First-principles data

amorphous Al2O3 with 7.2 F per nm², reaction HfCl4 → HfCl3* + Cl* at a full inhibitor layer of aniline (bound by aniline → aniline*; 0.9 per nm²), 1.11 nm² cell / r2SCAN+rVV10 (remark: one patch of a glass that a learned potential made; the slab has a lower form) / Bader net atomic charge of the reacting Al at the saddle point 2.59 e / Bader net atomic charge of the reacting F at the saddle point -0.86 e / Bader net atomic charge of the reacting Hf at the saddle point 2.55 e / Bader net atomic charge of the reacting Cl at the saddle point -0.70 e
bare W(110), reaction AlCl3 → AlCl2* + Cl* at a full inhibitor layer of aniline (bound by aniline → C6H6N* + ½ H2; 2.7 per nm²), 1.48 nm² cell / r2SCAN+rVV10 (remark: the inhibitors move aside, over an unknown barrier) / Bader net atomic charge of the reacting Al at the saddle point 1.61 e / Bader net atomic charge of the reacting Cl at the saddle point -0.68 e
pristine Cu(111), reaction AlH3(NMe3) → AlH3* + NMe3* (AlH3(NMe3) = trihydrido(trimethylamine)aluminium) at a full inhibitor layer of aniline (bound by aniline → C6H6N* + ½ H2; 5.4 per nm²), less one molecule per cell,, slab cell with a surface area of 1.48 nm² / r2SCAN+rVV10 (remark: includes a rearrangement of the surface) / Bader net atomic charge of the reacting Al at the saddle point 2.38 e / Bader net atomic charge of the reacting N at the saddle point -1.12 e
bare NiAl(110) surface, reaction Ru(dmbd)(CO)3 → C9H9O3Ru* + H* (by C-H scission; Ru(dmbd)(CO)3 = tricarbonyl(2,3-dimethylbutadiene)ruthenium), slab cell with a surface area of 0.92 nm² / r2SCAN+rVV10 (remark: other bonds change too) / Bader net atomic charge of the reacting Al at the saddle point 1.99 e / Bader net atomic charge of the reacting C at the saddle point -0.70 e / Bader net atomic charge of the reacting H at the saddle point -0.16 e